- LaZn3Si2 [P6/mmm]: DFT-PBEsol volume per atom 17.7 Å^3/atom
- Sn3Ge [P-4m2]: DFT (r2SCAN) average DOS within approximately ±0.2 eV of the Fermi level 0.045 states/eV per atom
- Ba2TaHfO6 [P4/mmm]: MACE-MPA-0 (machine-learned potential) arithmetic mean of the Voigt and Reuss shear moduli 79.93 GPa, Young's modulus (Voigt–Reuss–Hill average) 204.8 GPa, elastic modulus C11 292.0 GPa, elastic modulus C12 88.77 GPa, elastic modulus C13 90.58 GPa, elastic modulus C33 278.3 GPa
- In6P5As [P3m1]: DFT (r2SCAN) m_e* 0.07 m_e